Calculated properties

1. CaMgHgPb [F-43m]: r2SCAN meta-GGA Ca–Hg nearest-neighbor distance 3.21 Å, Ca–Pb nearest-neighbor distance 3.21 Å, Mg–Hg nearest-neighbor distance 3.21 Å
2. Ca2PdZn4Ge3 [P-4m2]: r2SCAN meta-GGA Zn–Ge nearest-neighbor distance 2.43 Å, Pd–Zn nearest-neighbor distance 2.54 Å, Ca–Zn nearest-neighbor distance 3.17 Å
3. ScCu4Zn4 [I4/mmm]: r2SCAN meta-GGA shortest Cu–Cu bond length 2.50 Å, Cu–Zn nearest-neighbor distance 2.62 Å, Sc–Cu nearest-neighbor distance 2.70 Å
4. Ba3Np2PuO9 [P-3m1]: r²SCAN+U Pu–O nearest-neighbor distance 2.21 Å, Np–O nearest-neighbor distance 2.22 Å, Ba–O nearest-neighbor distance 3.13 Å
5. NaGdCu2F8 [I422]: r2SCAN meta-GGA Cu–F nearest-neighbor distance 1.89 Å, Gd–F nearest-neighbor distance 2.31 Å, Na–F nearest-neighbor distance 2.40 Å
6. HP-KB3O5 [C2/c]: r2SCAN meta-GGA B–O nearest-neighbor distance 1.37 Å, K–O nearest-neighbor distance 2.64 Å
7. BaInF5 [C2/c]: r2SCAN meta-GGA In–F nearest-neighbor distance 2.02 Å, Ba–F nearest-neighbor distance 2.54 Å
8. Ti3TaZn2 [Pmmm]: r2SCAN meta-GGA Ti–Zn nearest-neighbor distance 2.74 Å, Ti–Ta nearest-neighbor distance 2.81 Å
9. NiAs-type PtBi [P63/mmc]: r2SCAN meta-GGA shortest Pt–Pt bond length 2.77 Å, Pt–Bi nearest-neighbor distance 2.88 Å
10. Y2ThSi4 [Immm]: r2SCAN meta-GGA shortest Si–Si bond length 2.33 Å, Y–Si nearest-neighbor distance 2.95 Å, Th–Si nearest-neighbor distance 3.14 Å
11. CaAlSn [Pnma]: r2SCAN meta-GGA Al–Sn nearest-neighbor distance 2.82 Å, Ca–Sn nearest-neighbor distance 3.23 Å
12. La3Pd8Au [R3m]: r2SCAN meta-GGA shortest Pd–Pd bond length 2.70 Å, La–Pd nearest-neighbor distance 3.01 Å, Pd–Au nearest-neighbor distance 3.04 Å
13. Ag4Au7Al [P-3m1]: r2SCAN meta-GGA Au–Al nearest-neighbor distance 2.66 Å, Ag–Au nearest-neighbor distance 2.88 Å
14. Zr2NbB6 [P6/mmm]: r2SCAN meta-GGA shortest B–B bond length 1.82 Å, Nb–B nearest-neighbor distance 2.46 Å, Zr–B nearest-neighbor distance 2.53 Å
15. LaMn2CmO6 [Pmc2_1]: r²SCAN+U Mn–O nearest-neighbor distance 1.91 Å, shortest Cm–O bond length 2.35 Å, La–O nearest-neighbor distance 2.40 Å
16. Y6RuIr5 [Immm]: r2SCAN meta-GGA Y–Ir nearest-neighbor distance 2.94 Å, Y–Ru nearest-neighbor distance 2.95 Å